Computed values

| crystal | symmetry | theory | remark | TiS₂–TiO₂ mixing energy (P3̄m1 endmembers as reference) [meV atom⁻¹] |
|---|---|---|---|---|
| Ti₃S₂O₄ | #12 | r2SCAN+rVV10 | doubtful: it includes the strain energy of another functional's geometry | 13.99 |